First-principles data

substrate-free ZrO₂ film 12 cation layers thick, cut parallel to the (100) plane of the tetragonal P42/nmc crystal, hkl relative to a 3.6 Å × 3.6 Å × 5.2 Å cell, unpassivated | PBEsol on r2SCAN+rVV10 geometries (remark: not checked against measurements) | surface energy per unit area (mean of both faces) 1.26 J/m^2 | ΔE vs. bulk monoclinic (P21/c) 324.5 meV per cation | energy of the parent bulk crystal relative to the bulk monoclinic (P21/c) phase 78.7 meV per cation | absolute vacuum-level difference between the two surfaces 0.01 eV
slab model of the monoclinic Hf₀.₅Zr₀.₅O₂ (100) surface (P21/c, free-standing, 6 cation layers), Hf/Zr alternating plane by plane, εxx = εyy = +1.5%, unpassivated | r2SCAN+rVV10 (remark: not checked against measurements) | surface energy per unit area (mean of both faces, relative to the equally strained crystal) 2.00 J/m^2 | ΔE vs. unstrained bulk m-phase (P21/c) 607.7 meV per cation | E_bulk(parent crystal, same strain) − E_bulk(monoclinic P21/c, unstrained) 19.0 meV per cation | absolute vacuum-level difference between the two surfaces 0.00 eV
a free-standing (100) film of 6 cation layers cut from non-polar orthorhombic (Pbcn) HfO2, indexed on a 4.9 × 5.7 × 5.2 Å cell, at +1.5% biaxial strain, bare | LDA on r2SCAN+rVV10 geometries (remark: not checked against measurements) | surface energy per unit area (mean of both faces, relative to the equally strained crystal) 1.98 J/m^2 | ΔE vs. unstrained bulk m-phase (P21/c) 834.0 meV per cation | E_bulk(parent crystal, same strain) − E_bulk(monoclinic P21/c, unstrained) 204.6 meV per cation | absolute vacuum-level difference between the two surfaces 0.00 eV